{"compound": "YEr2K3Se6", "space_group": "C2/m", "method": "r2SCAN+rVV10", "mean electron effective mass [electron masses]": 0.52}
{"compound": "Rb3HBrCl", "space_group": "P21/m", "method": "r2SCAN+rVV10", "mean electron effective mass [electron masses]": 0.97}
{"compound": "InLaO3", "space_group": "P21/m", "method": "r2SCAN", "mean electron effective mass [electron masses]": 0.49}
{"compound": "AgScCl4", "space_group": "C2/m", "method": "r2SCAN+rVV10", "mean electron effective mass [electron masses]": 1.90}
{"compound": "RhMgKF6", "space_group": "Imma", "method": "r2SCAN", "mean electron effective mass [electron masses]": 3.30}
{"compound": "BiSm2Tl3Se6", "space_group": "C2/m", "method": "r2SCAN+rVV10", "mean electron effective mass [electron masses]": 0.25}
{"compound": "GaAm2SbO7", "space_group": "Imma", "method": "r2SCAN", "mean electron effective mass [electron masses]": 3.80}
{"compound": "Ga2HgSe2", "space_group": "R-3m", "method": "r2SCAN+rVV10", "mean electron effective mass [electron masses]": 0.29}
{"compound": "AlAgNa2As2", "space_group": "Ibam", "method": "r2SCAN", "mean electron effective mass [electron masses]": 0.14}
{"compound": "OsRhSrO6", "space_group": "P312", "method": "r2SCAN", "mean electron effective mass [electron masses]": 1.90}
{"compound": "AgPO4", "space_group": "C2/c", "method": "r2SCAN", "mean electron effective mass [electron masses]": 3.90}
{"compound": "NaZn(CO3)(OH)", "space_group": "Pc", "method": "r2SCAN", "mean electron effective mass [electron masses]": 0.53}